{"compound": "HfO2 (polar orthorhombic, No. 29) doped with Gd and Ta on 12.5% and 12.5% of the cation sites respectively", "system": "stress-free cell, one SQS of composition Hf24Gd4Ta4O64, uniform +P to -P reversal, polar ↔ spacer layers", "method": "r2SCAN", "remark": "not checked against measurements; another path to the same state is lower", "ΔEsw (switching barrier) [meV per formula unit]": 40.7}
{"compound": "AlN (wurtzite), Sc content 16.7% of cation sites", "system": "(0001) film biaxially strained by -1%, one Al40Sc8N48 SQS, P reversal in 48 f.u., lowest path found, path unconstrained", "method": "r²SCAN+rVV10", "remark": "not checked against measurements", "ΔEsw (switching barrier) [meV per formula unit]": 83.2}
{"compound": "HfO2 (polar orthorhombic, No. 29) doped with Al and Ta on 3.12% and 3.12% of the cation sites respectively", "system": "stress-free cell, one SQS of composition Hf30AlTaO64, uniform +P to -P reversal, polar ↔ spacer layers", "method": "HSE06 on r²SCAN+rVV10 geometries", "remark": "not checked against measurements; may be too low, as this method's own top may lie elsewhere", "ΔEsw (switching barrier) [meV per formula unit]": 25.6}
{"compound": "Pca2₁ HfO2", "system": "(101) film, biaxial strain ε = +1%, lowest-lying unconstrained +P to −P path found, 32 f.u.", "method": "LDA", "remark": "not checked against measurements", "ΔEsw (switching barrier) [meV per formula unit]": 64.2}